DFT results

r²SCAN gives Cs₂Cd₂SnTe₄ (space group #12) (ε_[100] = -1%, uniaxial) an energy difference ΔE with respect to the unstrained lattice of 0.426 meV atom⁻¹ and a uniaxial stress (tension positive) of -0.352 GPa.
r²SCAN gives stannite Cu₂ZnSnSe₄ (ε_[110] = -0.8%, uniaxial) an energy difference ΔE with respect to the unstrained lattice of 0.338 meV atom⁻¹ and a uniaxial stress (tension positive) of -0.595 GPa.
r²SCAN predicts that BeZnGe₂As₄ (space group #82) (ε = +1% along [110], all other strain components zero) has an energy difference ΔE with respect to the unstrained lattice of 0.959 meV atom⁻¹ and a uniaxial stress (tension positive) of 1.437 GPa.
MACE-MPA-0 (machine-learned potential) gives NiAs-type MgSe (under biaxial strain of +2% in the (0001) plane) an energy difference ΔE with respect to the unstrained lattice of 7.191 meV atom⁻¹ and a ⟨σ∥⟩ (tension positive) of 2.645 GPa.
AM05 gives NiAs-type MgTe (space group P63/mmc) (-3% biaxial strain in the (11-20) plane) an energy difference ΔE with respect to the unstrained lattice of 13.38 meV atom⁻¹ and a ⟨σ∥⟩ (tension positive) of -2.782 GPa.
r²SCAN gives MgZnS₂ (space group #33) (under biaxial strain of +1% in the (001) plane) an energy difference ΔE with respect to the unstrained lattice of 1.621 meV atom⁻¹ and a ⟨σ∥⟩ (tension positive) of 1.213 GPa.
MACE-MPA-0+D3(BJ) (machine-learned potential) gives ThSe₂Cl₂ (space group #12) (under biaxial strain of -3% in the (001) plane) an energy difference ΔE with respect to the unstrained lattice of 12.27 meV atom⁻¹ and a ⟨σ∥⟩ (tension positive) of -2.353 GPa.
rev-vdW-DF2 predicts that PtO2 (space group P63mc) (+2% biaxial strain in the (0001) plane, other dimensions held) has an energy difference ΔE with respect to the unstrained lattice of 12.20 meV atom⁻¹ and a ⟨σ∥⟩ (tension positive) of 8.356 GPa.